First-principles data

Zr<sub>2</sub>AlC MAX phase by DFT (PBEsol) → density of states within about 0.2 eV of the Fermi energy 0.338 states/eV per atom
ZrTiSi<sub>2</sub>(010) slab (P2<sub>1</sub>/m), 5.5 Å film by PET-MAD-S 1.6 (machine-learned potential) → surface energy per unit area 2.0 J m⁻²